{"formula": "Ge₃Si₃N₈", "sg": "P3", "case": "biaxially strained by +2% in the (11-20) plane", "xc": "DFT-PBEsol", "average volume per atom [A^3/atom]": 11.9}
{"formula": "Cd₅SeTe₄", "sg": "I4/mmm", "xc": "MACE-MPA-0 (machine-learned potential)", "Hill-averaged shear modulus G_H [GPa]": 18.54, "aggregate Young's modulus Y (VRH) [GPa]": 48.62, "elastic constant C11 [GPa]": 69.68, "elastic constant C12 [GPa]": 34.44, "elastic constant C13 [GPa]": 29.62, "elastic constant C33 [GPa]": 61.59}
{"formula": "Hf3GeO8", "sg": "Cmmm", "case": "at 12 GPa", "xc": "DFT-PBEsol", "average volume per atom [A^3/atom]": 9.8}
{"formula": "Al4SbP3", "sg": "P-43m", "xc": "PET-OMAD-S (machine-learned potential)", "bulk elastic modulus [GPa]": 72}
{"formula": "CuSb₂GaSe₅", "sg": "P3m1", "xc": "PBE+D3(BJ)", "average volume per atom [A^3/atom]": 22.4}
{"formula": "Y₂In₂AlN₅", "sg": "Imm2", "case": "at 6 gigapascals", "xc": "DFT-PBE", "unit-cell edge length a [Å]": 3.269, "b-axis lattice constant [Å]": 4.733, "c lattice constant [Å]": 16.18, "volumetric mass density [g/cm³]": 6.692, "average nearest-neighbor distance [Å]": 2.249, "distance from indium to the closest atom in its first coordination shell [Å]": 2.239}
{"formula": "B2 rhodium aluminide", "xc": "PET-OMat-S (machine-learned potential)", "θ_D^el [K]": 474.7}
{"formula": "Zr3TiO8", "sg": "Pm-3m", "xc": "DFT-PBEsol", "average volume per atom [A^3/atom]": 10.4}
{"formula": "L10 iron platinum", "case": "biaxially strained by +0.5% in the (001) plane", "xc": "SevenNet-0 (machine-learned potential)", "remark": "without LO-TO splitting", "highest Γ-point phonon frequency [1/cm]": 141}
{"formula": "Al4P3As", "sg": "I-42m", "case": "-1% biaxial strain in the (001) plane", "xc": "DFT (LDA)", "average volume per atom [A^3/atom]": 20.3}
{"formula": "CsLiO", "sg": "Cmcm", "xc": "PBE+U+D3", "bulk elastic modulus [GPa]": 21}
{"formula": "FeNi2O3", "sg": "P-3m1", "case": "+1.6% biaxial strain in the (10-10) plane", "xc": "vdW-DF-C09", "remark": "not the ground state", "average volume per atom [A^3/atom]": 9.2}
{"formula": "YNbCoAu", "sg": "Amm2", "case": "-0.75% strain applied along the [001] axis", "xc": "DFT (LDA)", "DOS within ~0.2 eV of E_F [states/eV per atom]": 0.536, "avg. Fermi velocity v_F [10⁵ m/s]": 3.414}
{"formula": "MgZnSn₂O₆", "sg": "R3", "case": "biaxially strained by +0.75% in the (0001) plane", "xc": "DFT-PBEsol", "electron band mass [m₀]": 0.23}
{"formula": "Li₂FeCuO₄", "sg": "I-4m2", "case": "-0.5% strain applied along the [001] axis", "xc": "DFT-PBEsol", "unit-cell edge length a [Å]": 4.037, "c lattice constant [Å]": 8.242, "volumetric mass density [g/cm³]": 4.878, "average nearest-neighbor distance [Å]": 1.941, "distance from iron to the closest atom in its first coordination shell [Å]": 1.834, "first-shell Fe bond distance (max.) [Å]": 2.019}
{"formula": "MoO₃ (molybdic anhydride)", "case": "free-standing 2D crystal, -1.5% equibiaxial in-plane strain", "xc": "DFT-PBEsol", "average nearest-neighbor distance [Å]": 1.758, "thickness excluding van der Waals radii [Å]": 6.388, "distance from molybdenum to the closest atom in its first coordination shell [Å]": 1.672}
{"formula": "Mg3Cd2O5", "sg": "Immm", "case": "+1% biaxial strain in the (001) plane", "xc": "DFT-PBEsol", "average volume per atom [A^3/atom]": 11.0}
{"formula": "InGa2P2As", "sg": "Imm2", "case": "+2.4% uniaxial strain along [100]", "xc": "DFT-PBEsol", "first-shell Ga bond distance (max.) [Å]": 2.442, "average Poisson strain [%]": -0.590}
{"formula": "WSeTe", "case": "free-standing 2D crystal, +2% equibiaxial in-plane strain", "xc": "DFT-PBE", "remark": "doubtful", "valence band maximum below the vacuum level [eV]": 4.62}
{"formula": "PdNiGeSi", "sg": "Pmn2₁", "xc": "DFT-PBE", "E_f [eV atom⁻¹]": -0.41}
{"formula": "CdMgS2", "sg": "P3m1", "xc": "DFT-r2SCAN", "computed minimum direct energy gap [eV]": 2.542}
{"formula": "PtCrO₂", "sg": "C2/m", "case": "+3% strain applied along the [001] axis", "xc": "DFT-PBE", "average volume per atom [A^3/atom]": 11.4}
{"formula": "PtCu₂", "sg": "C2/m", "xc": "DFT-PBEsol", "average volume per atom [A^3/atom]": 12.7}
{"formula": "MoZn₃", "sg": "Pm-3m", "xc": "DFT-PBE", "lowest zone-center optical phonon frequency (negative if imaginary) [1/cm]": 159.4}
{"formula": "MnVC2", "sg": "P-6m2", "case": "-2% uniaxial strain along [0001]", "xc": "DFT (LDA)", "average volume per atom [A^3/atom]": 8.0}
{"formula": "CrReO₆", "sg": "P4/mmm", "xc": "DFT-r2SCAN", "average volume per atom [A^3/atom]": 12.4}
{"formula": "CrFe₃O₆", "sg": "R3", "xc": "BLYP", "net spin moment [μB/atom]": 0.20}
{"formula": "Pt₄Pd", "sg": "C2/m", "case": "+1% biaxial strain in (001), no Poisson relaxation", "xc": "DFT-PBEsol", "average nearest-neighbor distance [Å]": 2.759, "distance from platinum to the closest atom in its first coordination shell [Å]": 2.744, "first-shell Pt bond distance (max.) [Å]": 2.805}
{"formula": "CdHgSSe", "sg": "R3m", "xc": "DFT-PBE", "remark": "without LO-TO splitting", "highest Γ-point phonon frequency [1/cm]": 233}
{"formula": "SiSn", "sg": "I-4m2", "case": "at 6 GPa", "xc": "WC", "DOS within ~0.2 eV of E_F [states/eV per atom]": 0.387, "avg. Fermi velocity v_F [10⁵ m/s]": 12.68}
{"formula": "Cd₄S₂SeTe", "sg": "P3m1", "xc": "DFT (LDA)", "average volume per atom [A^3/atom]": 27.3}
{"formula": "InSe (indium(II) selenide)", "case": "free-standing 2D crystal, -2% equibiaxial in-plane strain", "xc": "DFT-PBE", "lowest zone-center optical phonon frequency (negative if imaginary) [1/cm]": 34.81}